Simulation summary

| Compound | Symmetry | System | Functional | Remark | Result |
|---|---|---|---|---|---|
| RhPt8 | I4/mmm | - | r²SCAN+SOC | - | average DOS within approximately ±0.4 eV of the Fermi level 1.439 states/eV per atom |
| K2Li2PbO4 | C2/m | neutral K vacancy, 27-atom cell | r²SCAN+rVV10 | - | net μ<sub>spin</sub> per cell 1 Bohr magnetons; largest atomic spin magnetic moment 0.508 Bohr magnetons |
| Ir<sub>3</sub>Ni | P-6m2 | (11-20) surface plane, 8.1 Å film | r²SCAN+SOC | - | average DOS within approximately ±0.2 eV of the Fermi level 1.248 states/eV per atom |
| NbPt<sub>4</sub>Pd<sub>2</sub> | - | (110) surface slab, about 11 Å thick (on the ordered crystal's own axes), with Ni for the outermost Pd | PBEsol | - | average DOS within approximately ±0.2 eV of the Fermi level 0.874 states/eV per atom |
| CaIrPtSi<sub>2</sub> | P4/nmm | (100) surface plane, 4.1 Å film | r²SCAN+SOC | - | average DOS within approximately ±0.2 eV of the Fermi level 0.314 states/eV per atom |
| Nb<sub>4</sub>GaC<sub>2</sub>P | P-6m2 | neutral Nb self-interstitial, 32-atom cell | r²SCAN+rVV10+SOC | - | average DOS within approximately ±0.4 eV of the Fermi level 0.334 states/eV per atom |
| Cs<sub>3</sub>InF<sub>4</sub> | R3m | - | PBEsol | - | mean atomic volume 25.8 A^3/atom |
| CrAs<sub>2</sub> (chromium diarsenide) | Cmc2<sub>1</sub> | (010) surface plane, 11.3 Å film | BLYP+U | doubtful: it includes the strain energy of another functional's geometry | specific surface energy 0.19 J/m^2 |